Computed values

| Formula | Symmetry | Theory | Remark | Enthalpy of mixing ΔH_mix from the Immm end members Pb3SSe2 and Sn3SSe2 [meV atom⁻¹] |
|---|---|---|---|---|
| Sn5PbS2Se4 | C2/m | HISS | doubtful: it includes the strain energy of another functional's geometry | 6.607 |
| Sn3Pb3S2Se4 | C2 | HISS | doubtful: it includes the strain energy of another functional's geometry | 20.67 |